DFT results

Within MS0, In2GeS (space group R-3m) is found to have an electronic density of states near the Fermi level (within about 0.2 eV) of 0.393 states/eV per atom and an average Fermi velocity of 8.554 10⁵ m/s.